Crystal  Functional  Computed absorption onset relative to the band gap [eV]  Direct absorption edge (α = 10 μm⁻¹) [eV]  α_direct at λ = 589 nm [per μm]  η_max of an ideal 0.5 μm thick solar cell (direct transitions only) [%]
α-BaCu₂S₂  r²SCAN shifted to the HSE06 gap  0.12  2.91  0.39  18.3